DFT results

SrCu2O3 in Cmmm, Cu-site Sc (ScCu), 1-in-12 replacement by DFT-PBEsol => ΔE_sub -5.7 eV
Cs2Mg2KTlTe4 in Cm by DFT-PBEsol (remark: doubtful: the cell and its end members may not have kept one structure) => energy relative to the composition-weighted average of CsMgTlTe2 and CsMgKTe2 in their C2/m forms 4.444 meV/atom